{"formula": "SeZn", "sg": "Fm-3m", "case": "+3% equibiaxial strain in (001), other strain components zero", "xc": "DFT-PBEsol", "DOS near EF (about ±0.2 eV) [states/eV per atom]": 0.374, "average Fermi velocity [10⁵ m/s]": 4.606, "ΔE vs. the undeformed cell [meV atom⁻¹]": 17.68, "mean biaxial stress (tension positive) [GPa]": 4.723}
{"formula": "In3AlSe6", "sg": "R3", "case": "+0.75% biaxial strain in the (0001) plane", "xc": "r2SCAN-L", "DOS near EF (about ±0.2 eV) [states/eV per atom]": 0.087}